Simulation summary

formula  space group  functional  density of states within about 0.2 eV of the Fermi level [states/eV per atom]
Fe-Ir compound Fe5Ir  Amm2, #38  DFT-LDA  1.249
UCo4Al  F-43m  HISS  0.511